Relaxed structures from a DFT study of Si3H8 adsorbed on Ni/Si-terminated NiSi(111) precovered with 1.9 (EtCp) per nm²

They can include metastable forms and reference structures, such as a clean host or a free molecule. Learned potentials proposed many of the starting structures, and made any amorphous part.

A slab (C21H35Ni56Si67), relaxed in rev-vdW-DF2 with the first 68 atoms held:
179
Lattice="12.7812 0 0 -2.3901 12.0786 0 0 0 32.5" pbc="T T F"
Si 12.391 1.375 6
Si 5.402 4.395 6
Si 11.195 7.415 6
Si 4.207 10.434 6
Ni 7.761 0.351 6.214
Ni 0.773 3.371 6.214
Ni 6.566 6.391 6.214
Ni -0.422 9.41 6.214
Si 2.795 2.331 6.349
Si 8.588 5.351 6.349
Si 1.6 8.37 6.349
Si 7.393 11.39 6.349
Si 8.068 2.721 6.425
Si 1.08 5.741 6.425
Si 6.873 8.76 6.425
Si -0.115 11.78 6.425
Ni 10.09 1.681 6.56
Ni 3.102 4.701 6.56
Ni 8.895 7.721 6.56
Ni 1.907 10.74 6.56
Si 5.46 0.657 6.774
Si 11.253 3.677 6.774
Si 4.265 6.697 6.774
Si 10.058 9.716 6.774
Ni 4.741 2.824 7.511
Ni 10.534 5.844 7.511
Ni 3.546 8.863 7.511
Ni 9.339 11.883 7.511
Ni 1.213 1.257 7.78
Ni 7.007 4.277 7.78
Ni 0.018 7.296 7.78
Ni 5.811 10.316 7.78
Si 7.483 0.404 8.517
Si 0.494 3.424 8.517
Si 6.288 6.443 8.517
Si -0.701 9.463 8.517
Ni 8.646 2.4 8.731
Ni 1.658 5.42 8.731
Ni 7.451 8.439 8.731
Ni 0.463 11.459 8.731
Si 10.668 1.36 8.866
Si 3.16 1.75 8.942
Si 3.68 4.379 8.866
Si 8.953 4.77 8.942
Si 9.473 7.399 8.866
Si 1.965 7.789 8.942
Si 2.485 10.419 8.866
Si 7.758 10.809 8.942
Ni 5.182 0.71 9.077
Ni 10.975 3.73 9.077
Ni 3.987 6.749 9.077
Ni 9.78 9.769 9.077
Si 6.345 2.706 9.291
Si -0.643 5.725 9.291
Si 5.15 8.745 9.291
Si -1.838 11.765 9.291
Ni -0.167 1.853 10.028
Ni 5.627 4.873 10.028
Ni -1.362 7.892 10.028
Ni 4.432 10.912 10.028
Ni 9.087 0.286 10.296
Ni 2.099 3.305 10.296
Ni 7.892 6.325 10.296
Ni 0.903 9.345 10.296
Si 8.368 2.453 11.033
Si 1.38 5.472 11.033
Si 7.173 8.492 11.033
Si 0.185 11.512 11.033
Ni 3.733 1.425 11.237
Ni 8.341 10.503 11.245
Ni 9.537 4.467 11.273
Ni 2.541 7.493 11.264
Si 5.736 0.365 11.414
Si 11.55 3.377 11.417
Si 4.526 6.395 11.422
Si 9.83 6.837 11.421
Si 10.346 9.446 11.412
Si 2.859 9.824 11.442
Si 11.044 0.761 11.505
Si 4.042 3.771 11.476
Ni 6.08 2.712 11.565
Ni -0.938 5.744 11.555
Ni 4.884 8.756 11.569
Ni -2.097 11.794 11.603
Si 7.251 4.731 11.727
Si 6.075 10.77 11.731
Si 1.444 1.74 11.778
Si 0.269 7.736 11.784
Ni 0.705 3.906 12.54
Ni 7.643 0.879 12.593
Ni 6.425 6.924 12.601
Ni -0.527 9.923 12.609
Ni 9.949 2.349 12.831
Ni 8.726 8.382 12.807
Ni 1.746 11.36 12.808
Ni 2.951 5.311 12.853
Si 3.405 1.314 13.639
Si 9.136 4.38 13.65
Ni 10.271 6.424 13.616
Ni 3.398 9.414 13.649
Si 8.023 10.459 13.645
Ni 11.607 0.433 13.735
Ni 4.622 3.356 13.683
Si 2.228 7.381 13.666
Ni 6.853 4.695 13.874
Si -0.562 5.33 13.921
Ni 5.683 10.742 13.869
Ni 1.084 1.737 13.963
Si 6.788 2.49 14.024
Si 11.888 2.826 14.036
Ni -0.116 7.578 13.961
Si 5.548 8.538 14.024
Si 10.654 8.712 13.972
Si 3.64 11.726 14.032
Si 4.83 5.688 14.061
Si -1.349 11.594 14.059
Si 9.335 0.636 14.218
Si 2.404 3.546 14.231
Si 8.074 6.703 14.234
Si 1.162 9.647 14.218
C 7.14 1.64 15.736
C 5.894 7.705 15.749
C -1.029 10.655 15.741
C 6.205 0.404 15.832
C 10.824 9.409 15.775
C 4.997 6.442 15.859
C 8.572 1.071 15.954
C 7.339 7.173 15.973
C 0.403 10.081 15.952
H 9.849 9.605 16.247
H 5.222 0.639 16.27
H 4.003 6.645 16.287
C -1.121 8.352 16.447
H 9.232 1.777 16.482
H 6.905 2.365 16.537
H 7.989 7.909 16.474
H 5.639 8.432 16.542
H 7.608 10.537 16.459
H 1.063 10.755 16.523
H 9.045 4.946 16.64
C 5.845 5.481 16.641
H 2.191 8.075 16.63
C 0.175 8.737 16.597
H -1.276 11.351 16.565
C 4.641 11.484 16.59
C 7.135 5.884 16.733
H 0.78 5.966 16.715
C 5.946 11.843 16.676
H 11.252 7.392 16.767
H 5.46 4.537 17.035
H 4.231 10.545 16.973
C 1.29 8.006 17.272
C 7.058 11.042 17.283
C 8.265 5.164 17.399
H 10.984 0.509 17.451
C 1.005 6.548 17.623
H 7.909 4.19 17.773
H 6.628 10.236 17.902
H 1.875 6.087 18.114
C 8.068 11.863 18.092
H 9.33 6.912 18.203
H 1.555 8.575 18.186
H 0.147 6.457 18.307
C 8.908 5.954 18.548
H 8.828 11.206 18.54
H 9.965 0.339 18.904
H 9.728 5.377 18.999
H 8.171 6.176 19.334
H -0.028 9.784 20.819
H -1.162 6.295 20.886
H 10.337 9.727 20.94
Si -1.188 9.4 21.685
Si -1.099 7.103 22.141
H 0.169 6.78 22.859
H 10.532 6.718 23.012
H 1.16 0 23.455
Si -1.118 10.61 23.695
H 0.169 10.338 24.404
H 10.538 10.182 24.579
